Ti7Nb3Si6 in P-62m, Zr substituting for Ti (15-fold site), 1 in 14 by DFT (PBEsol) => substitution energy -0.2 eV
NiTeSe in P3m1, sulfur substituting for tellurium, 1 in 9 by DFT-LDA (remark: doubtful: it includes the strain energy of another functional's geometry) => substitution energy -0.4 eV
rutile GeO2, chlorine substituting for oxygen, 1 in 16 by DFT (PBEsol) => substitution energy 4.9 eV
Ga2Al5As5Sb2 in Cm, zinc substituting for aluminum (site 1 of 5), 1 in 15 by PBEsol+D3(BJ) (remark: doubtful: it includes the strain energy of another functional's geometry) => substitution energy 0.8 eV
Ge2SiN4 in I-42d, sulfur substituting for nitrogen, 1 in 16 by MS2 (remark: doubtful: it includes the strain energy of another functional's geometry) => substitution energy 3.2 eV
ordered Si0.5Ge0.5 in Imm2, antimony substituting for germanium (next to 3 Ge and 1 Si), under -1% of biaxial strain in the (001) plane ({10-10} on the underlying hexagonal axes), 1 in 16 by PET-OMAD-S (machine-learned potential) => substitution energy 0.8 eV
Ti2NbAlC2 in P3m1, W substituting for Nb (6-fold site), 1 in 8 by MACE-MPA-0 (machine-learned potential) => substitution energy 1.1 eV
ordered GaP0.4As0.6 in R3m, carbon substituting for phosphorus (site 2 of 2), 1 in 8 by DFT (PBEsol) => substitution energy 2.8 eV